Crystal  Symmetry  Case  Theory  E_vac − E_F [eV]
N2 Sb1 U2(11-20)  #164  3.8 Å thick film  DFT (r2SCAN)  3.71